r2SCAN predicts that CdS (P6_3mc) (wurtzite structure, in tension along [2-1-10], other stresses relaxed) has a d_min(Cd–S) at peak stress (neighbor pairs of the unstrained lattice) of 2.54 angstrom and a maximum Cd–S bond length at peak stress (bonds as defined in the unstrained crystal) of 2.66 angstrom.